Simulation summary

Fe$_{2}$Ni$_{9}$Ir (space group P4/mmm) by r²SCAN → logarithmic volume derivative of the magnetic moment 0.61, K 222 GPa
Sr$_{2}$Pd$_{3}$AuGa$_{4}$ (space group P$\bar{4}$m2) by r²SCAN → bulk modulus K 85 GPa
Ba$_{3}$Zn$_{2}$Si$_{4}$ (space group C2/m) by r²SCAN → second-order elastic constant C$_{46}$ -4.6 GPa
FeSb$_{2}$ (iron diantimonide) (space group I4/mcm) by r²SCAN → wavelength of the reflectance dip 480 nm, dip reflectance 60 %
Na$_{2}$PSeS$_{2}$ (space group C2/m) by r²SCAN → P 3p PDOS per atom integrated over occupied states 2.9, Se 4p PDOS per atom integrated over occupied states 4.7, centre of gravity of the occupied Se 4p states with respect to the top of the valence band -1.48 eV, S 3p PDOS per atom integrated over occupied states 4.8, centre of gravity of the occupied S 3p states with respect to the top of the valence band -2.03 eV
SrCuZn(PO4)2 (space group P-1) by r²SCAN → shear modulus 46.3 GPa, Young's modulus (Y) 119 GPa, Poisson ratio 0.29, ρ$_{calc}$ 4.45 g cm⁻³, K 89.4 GPa, universal elastic anisotropy index 0.54
SrPtBi$_{2}$ (space group Cmmm) by r2SCAN+rVV10 → V$_{zz}$(Sr) -3.77 ×10²¹ V/m², η$_{Q}$(Sr) 0.06, absolute value of eQV_zz/h at the strontium nucleus 27.8 MHz, highest Sr NQR frequency 4.64 MHz, V$_{zz}$(Bi) 53.9 ×10²¹ V/m², η$_{Q}$(Bi) 0.26
SrCmVO$_{4}$ (space group Aem2) by r2SCAN+U → average electron effective mass 2.40 m_e